DFT results

| compound | symmetry | case | method | remark | result |
|---|---|---|---|---|---|
| the reaction ZnI* + H* → Zn* + HI* on Cu(111) | - | - | RPBE//rev-vdW-DF2 | this method puts whole depositions too far uphill; an adsorbate has partly split | ΔE_r (each adsorbed species calculated separately) 1.39 eV |
| HfZrO₄ | Pc | yttrium substituting for hafnium adjacent to nitrogen substituting for oxygen, ordered alloy, ground-state structure in each charge state | HSE06 | not checked against measurements | defect relaxation volume in charge state +2 at E_F = E_VBM 12.0 Å3; relaxation volume of the defect with charge +2, electron chemical potential at the CBM 15.5 Å3; slope of defect formation energy vs. (001) biaxial tensile strain, charge state +2, Fermi level at VBM -259 meV/%; rate of change of formation energy with axial tensile strain, stress applied along [100] only, charge +2, electron chemical potential at the valence band maximum -59 meV/% |
| BAs | F4̄3m | Fe on B's site at the B core of the 90° Shockley partial, Burgers vector 1/6⟨112⟩, line along ⟨110⟩, glide plane (111), core structure: glide set, with the double-period reconstruction, one defect per 13.5 Å of line | r²SCAN | this method missed its lab check in Si | segregation energy to the dislocation with E_F at VBM + 0.11 eV, sign chosen so that positive means attraction 1.59 eV; segregation energy to the dislocation with E_F at VBM + 0.54 eV, sign chosen so that positive means attraction 1.52 eV |
| attack of the HO₂⁻ anion on the Si-N bond of the silicon nitride model cluster Si(NH₂)F₂-NHSiH₃ in aqueous solution, cleaving it with the O-O bond of the anion preserved | - | associative pathway, 3 additional explicit waters, etchant concentration 1 mol/L | B3LYP-D4/C-PCM | this method missed its lab check; ωB97M-V's Si-N barriers are far below those from measured etch rates | free energy difference at 25 °C between the two points that fix the ωB97M-V barrier (upper minus lower) 39.3 kJ mol⁻¹ |
| near-surface P diffusion into the Si-terminated CoSi₂(111) slab | - | P coverage 2.0 atoms/nm², from the most stable surface site to the most stable subsurface site up to 2.58 Å deep | RPBE on rescaled rev-vdW-DF2 geometries | not checked against measurements; the thin clean slab is slightly more stable with its upper planes slid; the saddle leads to a state with a displaced host atom | overall energy barrier without zero-point correction 3.15 eV |
| gas-phase dissociative electron attachment e⁻ + BMe2(OPh) → BMe(OPh) + CH3⁻ | - | - | B2GP-PLYP-D3(BJ)//ωB97X-D3(BJ) | not checked against measurements | 0 K thermochemical limit for the reaction 4.41 eV |
| amorphous Ga₂O₃ | - | Ga atom (neighbours O at 1.82, 1.85 and 1.87 Å; H at 1.54 Å; nearest metal Ga at 3.08 Å; 1.54 Å from the defect) at an O vacancy holding one H (charge +1; as H on metal; the missing O was bonded to 3 Ga; nearest metals Ga at 1.8 Å, Ga at 2.1 Å, Ga at 2.4 Å, Ga at 3.2 Å and Ga at 3.5 Å) | LAK ΔSCF on r²SCAN geometries | not checked against measurements; a learned potential made the glass; without the cell's charged background, about 0.2 eV higher per unit of positive charge | Ga 2p binding energy relative to the average for gallium in the defect-free film -0.01 eV |
| GeH(SiH₃)₂-H + H₂SO₅ reaction (aqueous Ge-H oxidation, cluster model of SiGe) | - | 1 mol dm⁻³ preassociated etchant, 3 further water molecules treated explicitly, oxidation in one elementary step | ωB97M-V/SMD//B3LYP-D4 | this method missed its lab check | Gibbs free energy of the reactant complex relative to the separated reactants at 25 °C 33.5 kJ mol⁻¹; free energy of the product complex with respect to the isolated reactants at 25 °C -352.3 kJ mol⁻¹ |
| intermediate formed when HfCl₄ undergoes gas-phase ligand exchange with BBr₃ to yield HfBrCl₃ and BBr₂Cl | - | in the singlet state, with the new bonds and those yet to be cleaved | PBE0-D3(BJ)//ωB97X-D3(BJ) | not checked against measurements | enthalpy relative to the separated reactants at 298 K -24.7 kJ mol⁻¹ |
| clean MgO(100) | - | surface O atom (bonded to 5 Mg, and to Ga of the adsorbate; 0.2 Å above the adsorbate-free surface's top heavy atom) beside intact adsorbed GaEt3, coverage 0.71 × 10¹⁴ cm⁻² | r²SCAN+rVV10 | - | shortest O-Mg bond distance 2.15 Å; largest bonded O–Mg distance 2.33 Å; surface–adsorbate O–Ga bond length 2.06 Å |
| interstitial oxygen close to the interface of a-HfO₂ on 1L WS₂ | - | 3.7 Å into the amorphous HfO2 from interface 2, bonded to 2 Hf at charge 0, bonded to 4 Hf at charge -2, Fermi level at the VBM of monolayer WS2, against O2 molecules | r²SCAN+rVV10 | one site in one model; its depth differs with its charge; not checked against measurements | formation energy (q = -1) 1.42 eV |
| surface reaction Ta(NH₃)I₅(ads) → Ta(NH₂)(HI)I₄(ads) on N-terminated ε-TaN(101̄1) | - | - | harmonic transition-state theory on rev-vdW-DF2 | this method missed its lab check on barriers; the path may rise further; only an estimate, as no saddle converged; further bonds break past the saddle | log10(k_1/s⁻¹), forward step, T = 200 °C 1.1; log10(k_1/s⁻¹), forward step, T = 300 °C 3.5; log10(k_1/s⁻¹), forward step, T = 400 °C 5.1 |
| amorphous SiO2 with 4.1 OH per nm² | - | reaction O-H* + O-GeMe3* → (O)2GeMe2* + CH4 (later ligand exchange; following O-H* + GeMe4 → O-GeMe3* + CH4; the grafted Ge is bonded to one O of the surface), 1.45 nm² cell | r²SCAN+rVV10 | one patch of a glass that a learned potential made; charges from the smooth valence density | atoms-in-molecules (Bader) charge on the reacting oxygen in the activated complex -1.51 e; atoms-in-molecules (Bader) charge on the reacting hydrogen in the activated complex 0.20 e; atoms-in-molecules (Bader) charge on the reacting germanium in the activated complex 1.82 e; atoms-in-molecules (Bader) charge on the reacting carbon in the activated complex -0.26 e |
| amorphous Ga-Zn-O with Ga:Zn = 5:1 | - | O atom (bonded to 2 Ga and 1 Zn; 3.06 Å from the defect) at interstitial H (charge +1; as a hydroxyl; nearest metals Ga at 2.3 Å, Zn at 2.3 Å, Ga at 2.7 Å, Ga at 3.0 Å and Ga at 3.6 Å) | HSE06 on r²SCAN geometries | such values missed their lab check; a learned potential made the glass | ¹⁷O NMR quadrupolar coupling parameter C_Q 4.37 MHz |
| monoclinic ZrO₂ | - | silicon substituting for zirconium adjacent to niobium substituting for zirconium, charge -1, spin 1, about C1 symmetry, nucleus: O with 3 Zr at 2.15 to 2.22 Å and 1 Nb at 2.30 Å, 2.3 Å from the atom with the most spin | r²SCAN on HSE06 geometries | - | ¹⁷O quadrupole coupling constant -1.34 MHz; net spin within the atom's Voronoi cell 0.042 electrons |
| amorphous multicomponent oxide with In, Ga and Zn cations in a mole ratio of 2:3:1 | - | O atom (bonded to 2 In, 1 Ga and 1 Zn; 3.01 Å from the defect) at interstitial H (charge +1; as a hydroxyl; nearest metals Ga at 2.5 Å, In at 2.6 Å, In at 2.8 Å, In at 2.8 Å and In at 3.1 Å) | r²SCAN | not checked against measurements; a learned potential made the glass; without the cell's charged background, about 0.2 eV higher per unit of positive charge; with the core hole its sign may differ | ΔE_B(O 1s, initial state) with respect to the pristine-film O average 0.21 eV; initial-state ΔBE(O 1s) vs. the same atom without the defect 0.17 eV |
| bcc W Σ5 (310)[001] symmetrical tilt grain boundary with Mo impurity | - | substitutional at the most open W site, one solute per 0.79 nm² | r²SCAN | this method missed its lab check | segregation energy from substitutional solution in bulk tungsten (negative when the solute is bound) -0.10 eV |
| O₂(ads) → 2 O(ads) on Ru(0001) covered with 5.9 CH₃ nm⁻² | - | in-plane cell area 1.02 nm² | harmonic transition-state theory on optB88-vdW//rev-vdW-DF2 | the same calculation in rev-vdW-DF2 missed its lab check on clean surfaces' barriers; an adsorbed state may be short-lived | log10(k_1/s⁻¹), forward step, T = 200 °C 12.8; log10(k_1/s⁻¹), forward step, T = 300 °C 12.9; log10(k_1/s⁻¹), forward step, T = 400 °C 12.9 |
| reaction (EtCp)* → cyclo[C(CHCH3)CHCHCHCH]* + H* on Ni/Si-terminated NiSi(010) (axes b < a < c) | - | - | harmonic transition-state theory on optB88-vdW//rev-vdW-DF2 | the same calculation in rev-vdW-DF2 missed its lab check on barriers | log10(k_1/s⁻¹), forward step, T = 200 °C 7.3; log10(k_1/s⁻¹), forward step, T = 300 °C 8.4; log10(k_1/s⁻¹), forward step, T = 400 °C 9.2; log10 of the reverse reaction rate per site in s⁻¹ at unit coverages and 300 °C 3.6 |
| the reaction Co(EtCp)2* → Co(EtCp)* + (EtCp)* on Co(0001) | - | - | RPBE//rev-vdW-DF2 | the path may rise further; only an estimate, as no saddle converged | transition-state energy relative to the gas-phase reactant 2.27 eV |
| GaP | F4̄3m | C on P's site at the P core of the 30° Shockley partial, Burgers vector 1/6⟨112⟩, line along ⟨110⟩, glide plane (111), core structure: glide set, with its core atoms paired along the line, one defect per 15.4 Å of line | r²SCAN | this method missed its lab check in Si; includes the potential of a charged line, which depends on the cell | binding energy to the dislocation in charge state -1 (positive = attractive) 0.50 eV |
| wurtzite Al₀.₆₇Sc₀.₃₃N(0001) capacitor with short-circuited Mo(110) electrodes | - | 8 cation planes thick, ordered alloy with zigzag chains of the rarer cation, bcc Mo strained to fit the film, single domain, with 1/3 F added for each outermost cation at its top interface | RPBE on r²SCAN+rVV10 geometries | not checked against measurements; an interface reacted; such voltages were far off in lab checks, mostly with the wrong sign | built-in potential at zero displacement field (top minus bottom electron barrier) 0.03 V |
| HfF4(100) with one added HfF4 unit | - | reaction Hf(OCH3)3* + F* + Si(CH3)3(OCH3)(g) → Hf(OCH3)4* + SiF(CH3)3(g) at the added Hf atom (originally bonded to 6 F), 1.52 nm² cell | RPBE//r²SCAN+rVV10 | not checked against measurements | ΔE of ligand uptake 0.65 eV |
| MoN | Pnma | yttrium substituting for molybdenum | r²SCAN | not checked against measurements; the perfect host can distort, which makes this less sure | solution energy of Y relative to bulk Y and bulk Mo -0.86 eV |